optB88-vdW//rev-vdW-DF2 gives a CH3 adlayer on Al-terminated tetragonal D0₂₃ ZrAl3(110) (surface cell area 1.47 nm²) (remark: not checked against measurements; the surface itself rearranges; at best metastable in rev-vdW-DF2) a mean energy of adsorption per adsorbed species at 10.9 nm⁻² (more negative = stronger binding, zero = unbound) of -1.79 eV. optB88-vdW//rev-vdW-DF2 gives an adlayer of cod on Rh(100) (1.82 nm² cell, cod: 1,5-cyclooctadiene) (remark: not checked against measurements) a mean energy of adsorption per adsorbed species at 0.6 nm⁻² (more negative = stronger binding, zero = unbound) of -2.31 eV, a mean energy of adsorption per adsorbed species at 1.1 nm⁻² (more negative = stronger binding, zero = unbound) of -2.28 eV, a mean energy of adsorption per adsorbed species at 1.7 nm⁻² (more negative = stronger binding, zero = unbound) of -2.11 eV, a mean energy of adsorption per adsorbed species at 2.2 nm⁻² (more negative = stronger binding, zero = unbound) of -1.99 eV, a mean energy of adsorption per adsorbed species at 2.8 nm⁻² (more negative = stronger binding, zero = unbound) of -1.88 eV and a mean energy of adsorption per adsorbed species at 3.9 nm⁻² (more negative = stronger binding, zero = unbound) of -1.38 eV. RPBE//rev-vdW-DF2 gives CH3/Ir(100) (surface cell area 1.19 nm²) a mean energy of adsorption per adsorbed species at 0.8 nm⁻² (more negative = stronger binding, zero = unbound) of -1.84 eV, a mean energy of adsorption per adsorbed species at 3.4 nm⁻² (more negative = stronger binding, zero = unbound) of -1.84 eV, a mean energy of adsorption per adsorbed species at 5.0 nm⁻² (more negative = stronger binding, zero = unbound) of -1.83 eV, a mean energy of adsorption per adsorbed species at 6.7 nm⁻² (more negative = stronger binding, zero = unbound) of -1.83 eV, a mean energy of adsorption per adsorbed species at 8.4 nm⁻² (more negative = stronger binding, zero = unbound) of -1.62 eV and a mean energy of adsorption per adsorbed species at 10.1 nm⁻² (more negative = stronger binding, zero = unbound) of -1.41 eV. rev-vdW-DF2 predicts that RuAl(110) slab with Al/Ru termination and an AlCl adsorbate layer (surface cell area 1.01 nm²) (remark: not checked against measurements; lies above a mixture of thinner and denser layers in rev-vdW-DF2) has a mean energy of adsorption per adsorbed species at 2.0 nm⁻² (more negative = stronger binding, zero = unbound) of -3.18 eV, a mean energy of adsorption per adsorbed species at 3.9 nm⁻² (more negative = stronger binding, zero = unbound) of -3.27 eV and a mean energy of adsorption per adsorbed species at 5.9 nm⁻² (more negative = stronger binding, zero = unbound) of -3.37 eV. RPBE//rev-vdW-DF2 predicts that an adlayer of cod on Al/Cu-terminated θ-CuAl2(101) (1.88 nm² cell, cod: 1,5-cyclooctadiene) (remark: not checked against measurements; the surface itself rearranges; a forced packing, past saturation) has a mean energy of adsorption per adsorbed species at 3.7 nm⁻² (more negative = stronger binding, zero = unbound) of 1.54 eV. optB88-vdW//rev-vdW-DF2 gives an adlayer of MoO3 on Mo(111) (1.2 nm² cell) (remark: not checked against measurements) a mean energy of adsorption per adsorbed species at 0.8 nm⁻² (more negative = stronger binding, zero = unbound) of -7.78 eV, a mean energy of adsorption per adsorbed species at 1.7 nm⁻² (more negative = stronger binding, zero = unbound) of -7.66 eV, a mean energy of adsorption per adsorbed species at 2.5 nm⁻² (more negative = stronger binding, zero = unbound) of -7.48 eV, a mean energy of adsorption per adsorbed species at 3.3 nm⁻² (more negative = stronger binding, zero = unbound) of -7.16 eV and a mean energy of adsorption per adsorbed species at 4.2 nm⁻² (more negative = stronger binding, zero = unbound) of -6.71 eV. r2SCAN+rVV10//rev-vdW-DF2 predicts that an adlayer of vtms on Al/Cu-terminated η2-CuAl(001) (axes b < c < a) (1.48 nm² cell, vtms: vinyltrimethylsilane, SiC5H12) (remark: not checked against measurements; a forced packing, past saturation) has a mean energy of adsorption per adsorbed species at 4.1 nm⁻² (more negative = stronger binding, zero = unbound) of -0.10 eV.